HSE06 run on rhombohedral FeNiF6 (iron nickel fluoride) (R-3) (remark: doubtful: the cells may be in different spin or electronic states, so their differences needn't come from the stated change) finished: net magnetization = 0.8 μB per atom
LDA run on orthorhombic FeMnNi3 intermetallic (Cmcm) finished: density of states within about 0.2 eV of the Fermi energy = 0.875 states/eV per atom, spin polarisation in the vicinity of the Fermi level = -58.48 %, maximum spin magnetic moment on a single atom = 3.347 Bohr magnetons